## WRu3Cu2 (P4/mmm)
r²SCAN results
DOS near E_F (about ±0.2 eV): 1.318 states/eV per atom
directionally averaged bare plasma frequency: 5.994 eV
basal-plane Drude plasma energy ħω_p: 6.750 eV
Drude plasma energy ħω_p along the c axis: 4.084 eV
⟨ρλ⟩ (orientational average): 5.682 10⁻¹⁶ Ω m²
basal-plane ρλ: 4.575 10⁻¹⁶ Ω m²

## Ti3C2 (P-3m1)
r²SCAN+SOC results
DOS near E_F (about ±0.2 eV): 0.666 states/eV per atom

## ScPtAu (I4mm)
SCAN results
DOS near E_F (about ±0.2 eV): 0.454 states/eV per atom
mean Fermi speed: 5.226 10⁵ m/s

## Rh3Ru (Pm-3m)
optB86b-vdW results
DOS near E_F (about ±0.2 eV): 1.227 states/eV per atom
mean Fermi speed: 5.084 10⁵ m/s

## Fe5Sn (P-3m1)
optB88-vdW results
DOS near E_F (about ±0.2 eV): 0.797 states/eV per atom
DOS spin polarization near E_F: -26.72 %
largest single-site spin moment (m_max): 2.434 Bohr magnetons

## TiTa2W (P4/mmm), on the lattice of TiTa2Cr
AM05 results
DOS near E_F (about ±0.2 eV): 1.323 states/eV per atom
mean Fermi speed: 4.162 10⁵ m/s

## Pd3In (Pm-3m), +2% uniaxial strain along [001]
r²SCAN results
DOS near E_F (about ±0.2 eV): 0.722 states/eV per atom
mean Fermi speed: 3.928 10⁵ m/s
strain-induced change in total energy: 0.864 meV per atom
uniaxial stress (tension positive): 1.047 GPa

## SnSiAs2 (I-42d)
MS-B86bl results
DOS near E_F (about ±0.2 eV): 0.082 states/eV per atom

## Ta2CN (P3m1), -3% biaxial strain in the (0001) plane
optPBE-vdW results
DOS near E_F (about ±0.2 eV): 0.573 states/eV per atom
mean Fermi speed: 3.659 10⁵ m/s
strain-induced change in total energy: 21.88 meV per atom
average in-plane stress (tensile positive): -9.153 GPa

## Ta3W (Immm)
vdW-DF-C09 results
DOS near E_F (about ±0.2 eV): 0.940 states/eV per atom
mean Fermi speed: 5.155 10⁵ m/s

## 1T-TiSe2
vdW-DF3-opt1 results
DOS near E_F (about ±0.2 eV): 0.332 states/eV per atom
mean Fermi speed: 3.900 10⁵ m/s

## V2MoSi (Ama2)
LDA results
remark: doubtful: the average over energy may be far from the value at the Fermi level itself, and can even change the other way
DOS near E_F (about ±0.2 eV): 0.747 states/eV per atom